First-principles data

* Cs₃RbIr₂Cl₂Br₁₀ (space group Pmm2): DFT-PBEsol calculated bandgap energy 0.00 eV
* K₂Ag₂GeS₄ (001) surface (space group Fddd), 15.5 Å film: DFT (LDA) ionization potential (IP) 5.17 eV
* FrGaS₂ (space group C2/c): hybrid DFT (HSE06) calculated bandgap energy 4.02 eV
* In₈Te₂Se₃S₃ (space group Cm), atomically thin sheet, 1 layer: rVV10 me* 0.19 m_e
* CsFeMo₂O₈ (space group P3̄): DFT (r2SCAN) (remark: not the ground state) maximum site-projected spin moment 4.075 μB
* K4ZnBi2 (space group C2221), Sb substituting for Bi, 1 in 8: hybrid DFT (HSE06) (remark: doubtful: it includes the strain energy of another functional's geometry) substitution energy -0.23 eV
* Ca₄AuGa₃ (space group Pmm2), substitutional In on the Au site (In_Au), 1 in 4: optB88-vdW (remark: doubtful: it includes the strain energy of another functional's geometry) substitution energy 0.83 eV
* CaScHf₂N₄ (110) surface (space group Imma), 6.9 Å film: DFT (r2SCAN) avg. NN distance rNN 2.195 Å, film thickness measured between the outermost atomic centers 5.030 Å, minimum distance between any two atoms 2.093 Å
* β-Nb₂C (space group P3̄1m), substitutional Pb on the Nb site (Pb_Nb), 1 in 18: DFT (LDA) (remark: doubtful: it includes the strain energy of another functional's geometry) substitution energy 4.30 eV
* MgCu2P2O8 (space group P1): hybrid DFT (HSE06) calculated HOMO-LUMO gap 3.640 eV, maximum site-projected spin moment 0.792 μB
* CuSbSe (space group Pnma): DFT (r2SCAN) a 12.35 Å, cell parameter along the b axis 4.122 Å, lattice constant c 5.850 Å, theoretical density 5.897 g/cm3, avg. NN distance rNN 2.462 Å, minimum distance between any two atoms 2.407 Å
* MnFeAs (space group P-62m), (10-10) surface, 5.4 Å film: DFT-PBEsol work function Φ 4.41 eV
* Sb₂OS₂ (space group P4/nmm): r²SCAN+D3(BJ) median energy of optical excitations 1.722 eV
* Hf₅Ti₂C₇ (space group C2/m), substitutional N on the C site (N_C) (site 2 of 4), 1 in 21: SG4 density of states N(E) averaged over approximately EF ± 0.4 eV 0.147 states/eV per atom
* ordered CoGa₀.₂Al₀.₈ (110) surface (space group P4/mmm), 8.0 Å film: vdW-DF3-opt2 (remark: doubtful: it includes the strain energy of another functional's geometry) specific surface energy 2.27 J/m²
* Ti₅Nb₅Mo₂ (space group C2/m): MACE-MPA-0 (machine-learned potential) bulk modulus 143 GPa
* Co₂HfSi₂ (space group I4/mmm), substitutional Ga on the Si site (Ga_Si), 1 in 10: r²SCAN+SOC density of states N(E) averaged over approximately EF ± 0.4 eV 0.477 states/eV per atom
* TaWGe (space group P31m): GAM density of states N(E) averaged over approximately EF ± 0.4 eV 0.384 states/eV per atom
* Zn2Sn2GeO8 (space group C2/m): DFT-PBEsol ΔHf -1.58 eV/atom
* MgLa₂O₄ (110) surface (space group Cmce), 10.0 Å film: PET-OMat-S (machine-learned potential) specific surface energy 1.10 J/m²
* InTe (space group R3̄m), atomically thin sheet, 1 layer: SevenNet-l3i5+D3(BJ) (machine-learned potential) cleavage energy 0.26 J/m²
* V₃Mo₂ (112̄0) surface (space group R3̄m), 8.5 Å film: WC density of states N(E) averaged over approximately EF ± 0.2 eV 1.136 states/eV per atom
* TiSn₃S₂Se₆ (space group Cm), atomically thin sheet, 1 layer: r²SCAN+rVV10+SOC (remark: doubtful: it includes the strain energy of another functional's geometry) ΔHf -0.60 eV/atom
* RhClI₂ (space group C2/m), atomically thin sheet, 2 layers: MS0 conduction band minimum below the vacuum level 4.27 eV